Calculations on GaCo$_2$Y$_3$ (space group #123) (-2.25% isotropic strain within the (001) plane) with HSE06 yield a DOS within ~0.2 eV of E$_F$ of 0.400 states/eV per atom, a spin polarization around the Fermi energy of 6.67 %, a maximum local spin moment of 1.644 Bohr magnetons, a ΔE vs. the undeformed cell of 9.272 meV per atom and an avg. in-plane stress (+ = tension) of -3.022 GPa.
With HSE06, we obtain for Cs$_3$SO$_4$H (space group #215) a computed bandgap of 3.86 eV.
Calculations on ZnCuPdSr (space group #160) with HSEsol yield a cell volume per atom of 21.2 Å³/atom.
With MACE-MPA-0 (machine-learned potential), we obtain for AlCuAu (space group #156) an enthalpy of formation of -0.17 eV/atom.
Calculations on Y2CuAu (space group Fm-3m) with LDA yield an enthalpy of formation of -0.59 eV/atom.
Calculations on W2Nb (space group Cmmm) (on the lattice of W2Mo) with HSE06 yield a computed bandgap of 0.00 eV.
With r2SCAN-L, we obtain for Bi$_2$Sc$_3$ (space group #166) a cell volume per atom of 27.0 Å³/atom.
Calculations on AlInTe$_3$ (space group #11) with MACE-MPA-0+D3(BJ) (machine-learned potential) yield a cell volume per atom of 32.5 Å³/atom.
Calculations on Sr$_2$GeTe$_2$F$_2$ (space group #115) with PBEsol+SOC (remark: without LO-TO splitting) yield a highest-frequency Γ mode without LO–TO splitting of 266 cm-1.
With r2SCAN, we obtain for ordered Sn$_{0.5}$Ge$_{0.25}$Si$_{0.25}$O$_2$ (space group #12) a computed bandgap of 2.27 eV.
Calculations on LiBa2AgBr6 (space group R3) with MACE-MPA-0 (machine-learned potential) yield an enthalpy of formation of -1.81 eV/atom.
Calculations on HgPb$_4$Se$_3$Te$_2$ (space group #160) with PET-OMat-S (machine-learned potential) (remark: without LO-TO splitting) yield a highest-frequency Γ mode without LO–TO splitting of 139 cm-1.